r²SCAN predicts that a S(O) center in monoclinic hafnium oxide (space group P2_1/c, No. 14) (3-fold Hf-coordinated O site, mean distance 2.08 Å, total magnetic moment 0 μB for q = +2 and 1 μB for q = +1) (remark: it has rearranged away from the named sites; one charge is never the lowest (negative U); such values missed their lab check) has a Franck–Condon energy E_FC in final charge state +2, from the ground-state geometry of initial charge state +1 of 1.94 eV, a Huang–Rhys factor for lattice relaxation after the charge-state change +1 → +2, evaluated in charge state +2 of 39, an effective vibrational energy ħΩ of the charge +2 state along the +2/+1 configuration coordinate of 46 meV, a Franck–Condon energy E_FC in final charge state +1, from the ground-state geometry of initial charge state +2 of 2.25 eV, a Huang–Rhys factor for lattice relaxation after the charge-state change +2 → +1, evaluated in charge state +1 of 85 and an effective vibrational energy ħΩ of the charge +1 state along the +2/+1 configuration coordinate of 24 meV. LAK on r2SCAN geometries gives an O atom (bonded to 4 In; 2.61 Å from the defect) at an O vacancy holding one H (charge -1; as H on metal; the missing O was bonded to 3 In and 1 Ga; nearest metals In at 1.8 Å, In at 2.4 Å, Ga at 2.6 Å, In at 3.5 Å and In at 3.6 Å) in a-In–Ga–Zn–O with cation ratio In:Ga:Zn = 2:1:1 (remark: such values missed their lab check; a learned potential made the glass; it may ionize in a larger cell; metals trap two of the electrons, and in HSE06 such forms are almost never as stable as charge +1; includes a lasting rearrangement of the glass) a nuclear quadrupole coupling constant C_Q of ¹⁷O of 2.63 MHz. ωB97M-V//ωB97X-D3(BJ) gives gas-phase OH elimination from Sn(OH)3⁻ yielding Sn(OH)2⁻ (remark: not checked against measurements) a 0 K dissociation energy of 4.25 eV. PBE0-D3(BJ)/SMD//B3LYP-D4 gives the aqueous cleavage of the Si-N bond of Si(OH)2-NH in the ring Si(OH)2NH(SiH2NH)2 (a cluster model of silicon nitride) by F⁻ (3 additional explicit water molecules, 1 M etchant, associative mechanism) (remark: this method missed its lab check; ωB97M-V's Si-N barriers are far below those from measured etch rates) a Δ‡G at 25 °C (greatest increase from the reactants or any preceding local minimum) of 64.0 kJ/mol and a log10 of the Eyring rate constant per bond (s⁻¹) at 25 °C and 1 M etchant of 1.6. r²SCAN gives an O atom (bonded to 4 In; 2.79 Å from the defect) at an O vacancy (charge 0; the missing O was bonded to 3 In and 1 Ga; nearest metals In at 2.1 Å, In at 2.1 Å, Ga at 2.2 Å, In at 2.4 Å and In at 2.6 Å) in a-In–Ga–Zn–O with cation ratio In:Ga:Zn = 3:1:1 (remark: such values missed their lab check; a learned potential made the glass; it may ionize in a larger cell) a nuclear quadrupole coupling constant C_Q of ¹⁷O of 2.46 MHz and an EFG asymmetry parameter η of 0.52. PBEsol on HSE06 geometries gives a F(O)-Li(Zn) pair in IGZO (InGaZnO4) (space group P2/m, No. 10) (Ga and Zn ordered in rows, charge +1, spin 1/2, on the O site with 3 In and 1 Zn at a mean 2.12 Å, about Cs symmetry, nucleus: Zn with 4 O at 1.93 to 1.98 Å, 2.53 Å from the atom with the most spin) (remark: the isotropic part lacks core polarization) a ⁶⁷Zn Fermi contact parameter a of -11.7 MHz and an axial hyperfine parameter b(⁶⁷Zn) (where A∥ = a + 2b) of 4.16 MHz. r²SCAN predicts that N on O's site in α-Al2O3 (space group R-3c) (charge -1, C2 symmetry, local vibrational mode: the only one) (remark: its lab check passed, but had no case like this) has an isotopic shift in harmonic frequency on replacing the defect's ¹⁴N with ¹⁵N of -23.5 cm⁻¹. r2SCAN-D4//ωB97X-D3(BJ) gives dissociative electron attachment to gas-phase AlCl2(OCH2CF3) yielding AlCl(OCH2CF3)⁻ + Cl (remark: not checked against measurements) a thermodynamic threshold energy at 0 K of 2.94 eV. harmonic transition-state theory on RPBE//rev-vdW-DF2 gives the reaction Ti(CH3CH(CH2)CH3)Br3* → Ti(CH3C(CH2)CH3)Br3* + H* on Al-terminated γ-TiAl(110) (remark: further bonds break past the saddle) a decadic logarithm of the forward rate coefficient in s⁻¹ at 200 °C of 5.1, a decadic logarithm of the forward rate coefficient in s⁻¹ at 300 °C of 6.5, a decadic logarithm of the forward rate coefficient in s⁻¹ at 400 °C of 7.5 and a log10 of the site-normalized backward rate constant in s⁻¹ at unit coverages, 300 °C of 9.6. r²SCAN predicts that the polar o-phase of ZrO2 (Pca2₁) ((011) film, -3% biaxial strain, single domain, axis 1 = long axis, axis 3 ∥ P (fluorite reference)) (remark: not checked against measurements) has a piezoelectric tensor component e33 of -1.83 C m⁻², a piezoelectric tensor component e31 of -0.87 C m⁻², a piezoelectric tensor component e32 of -1.66 C m⁻², a piezoelectric tensor component e15 of 0.01 C m⁻² and a piezoelectric tensor component e24 of 1.02 C m⁻². LAK gives interstitial O in a stack of amorphous HfO2 between Ru(0001) electrodes (2.2 Å from the electrode's outer plane at interface 1, 10.5×10¹³ per cm²) (remark: one site in one model; includes a wider rearrangement of the stack; far spins add noise; not checked against measurements) a formation energy with E_F at the electrode Fermi level, relative to O2 molecules of -3.46 eV. ωB97X-D3(BJ) gives gaseous Si(CH2tBu)Cl3⁻ (doublet, anion of: trichloro(neopentyl)silane) a Hirshfeld charge on Si of 0.17 e, a Hirshfeld charge on the neopentyl ligand of -0.26 e, a least positive Hirshfeld partial charge among the chlorine atoms of -0.34 e, a most positive Cl net atomic charge by Hirshfeld partitioning of -0.24 e, a Hirshfeld spin density on Si of 0.55 and a Hirshfeld spin population on the neopentyl ligand of 0.07. r²SCAN predicts that the C vacancy at the threading edge (a-type) dislocation in SiC (space group P63mc) (4H polytype, Burgers vector 1/3⟨11-20⟩, line along [0001], glide plane (1-100), lowest core structure found, one defect per 10.1 Å of line) (remark: not checked against measurements) has a bulk defect level (+2/+1) above E_v of 1.20 eV, a bulk defect level (+1/0) above E_v of 1.40 eV, a bulk defect level (0/-1) above E_v of 2.29 eV and a bulk defect level (-1/-2) above E_v of 2.35 eV. HSE06 on r2SCAN+rVV10 geometries predicts that antipolar orthorhombic (Pbca) Hf0.5Zr0.5O2 with W on 6.25% of the cation sites and compensating vacancies on 3.12% of the cation sites (stress-free, one quasi-random Zr15Hf14W2O64 cell) (remark: not checked against measurements) has an energy of the highest filled state with respect to the polar Pca2_1 phase's, with the anions as the alignment reference of 0.06 eV and a CBM relative to the polar Pca21 phase's CBM, anion-aligned of -0.13 eV. r²SCAN predicts that W at the coincidence interface of Mo(110) with Ti-terminated TiN(111) (one solute atom per 0.98 nm², matched at 14:13 surface cells, rotated by 0.8°, TiN strained by 0.2% and -2.7%) (remark: this method missed its lab check; an idealized interface, with no sites tried inside the TiN) has a Rice-Wang change in work of separation per solute atom, solute on the Mo fracture surface (negative if embrittling) of 0.01 eV and a W_sep(segregated) − W_sep(clean), solute on the Mo free surface of 0.00 J/m2. r²SCAN gives Ni on Ti's site in anatase TiO2 (space group I41/amd) an on-site magnetic moment of Ni in the -1 charge state, integrated over the PAW sphere of 0.84 μ_B and an on-site magnetic moment of Ni in the -2 charge state, integrated over the PAW sphere of 1.63 μ_B. DD-r2SCAN gives a Fe(i)-H(i) pair in diamond cubic silicon (spin magnetic moments of 2 and 3 μB in charge states +1 and 0, respectively, metastable in charge state +1) a mass-weighted displacement ΔQ between charge states +1 and 0 of 1.13 amu^½ Å and a largest atom displacement on changing charge state, +1/0 of 0.12 Å. ωB97M-V//ωB97X-D3(BJ) predicts that gaseous IrCl2(OH)⁺ (doublet, cation of: dichloro(hydroxo)iridium) has an electronic energy of the S = 3/2 state relative to the S = 1/2 state of 0.38 eV. RPBE//rev-vdW-DF2 predicts that BBr on Mo(110) (remark: the same calculation in rev-vdW-DF2 missed its lab check) has an energy of formation from BH3(g), HBr(g) and H2(g) of -1.88 eV. RPBE//r2SCAN+rVV10 predicts that the etch step (*O)3Si(CH3) + HF(g) → (*O)3SiF + CH4(g) (HF replacing CH3) on α-cristobalite SiO2(101) surface with 4.9 single silanols/nm² (cell area 1.63 nm²) (remark: r2SCAN+rVV10 missed its lab check on barriers) has an activation energy E_a with respect to the adsorbed reactant state of 2.18 eV, a ΔE_TS vs. isolated reactants of 1.88 eV and a reverse activation barrier with respect to the adsorbed final state of 3.25 eV. HSE06 ΔSCF gives an N atom (bonded to 3 Ga at 1.86 to 1.88 Å; 4.0 Å from the defect's centre; 0.8 Å into the Al0.25Ga0.75N from the interface at the N face (000-1) of Al0.25Ga0.75N) at a Si dangling bond (backed by three N) (charge -1; 1.0 Å into the amorphous Si3N4 from the interface at the N face (000-1) of Al0.25Ga0.75N) in a stack of Si3N4 on the polar planes of Al0.25Ga0.75N (remark: atoms' shifts narrowly missed their lab check; one small model of the interface) an E_B(N 1s, with defect) − E_B(N 1s, same atom without defect) of -0.39 eV. rev-vdW-DF2 predicts that the reaction Ru(C2H5)(Cp)* → Ru(C2H5)* + (Cp)* on Ru(10-11) (remark: this method missed its lab check; the barrier may be far too high, as the path may not begin at the reactant's lowest pose) has a transition-state energy relative to the adsorbed reactant of 0.70 eV. HSE06 on r2SCAN+rVV10 geometries predicts that w-AlN:Gd with Gd at 16.7% of cation sites ((0001) epitaxial film, -2% biaxial strain, alloy modeled by one Al40Gd8N48 SQS) (remark: this method missed its lab check; 4f levels left out) has a computed band-gap energy (counting any defect levels) of 4.5 eV. r2SCAN+rVV10 gives a Mo atom (in Cl2Mo; bonded to 2 Cl, and to 4 W of the surface) of reacted MoCl5 (split into Cl2Mo (on W) and 3 × Cl (on W)) on bare W(110) slab (adsorption density 0.88 nm⁻²) (remark: other products may be lower) a Mo-Cl bond distance of 2.37 Å, a smallest r(Mo–W) to a substrate atom of 2.50 Å, a max. Mo-W bond length (adsorbate-substrate) of 2.95 Å and a Δz above the uppermost heavy atom of the adsorbate-free surface of 2.0 Å.